Simulation summary

* Nb2TiVO8 (Imm2), (010) slab, 10.0 Å slab: HSE (remark: doubtful: a label or description may not fit the structure that was computed) net magnetic moment μ 0.2 μ_B/atom
* Ir3Co (Imm2), (100) slab, 4.0 Å slab: HSE net magnetic moment μ 1.0 μ_B/atom
* Mg2C (magnesium methanide) (P-3m1): GGA-PBEsol volume 15 Å3/atom
* ZrPd5In4 (P4/mmm), (110) slab, 9.4 Å slab: HSE calculated VBM–CBM gap 0.0 eV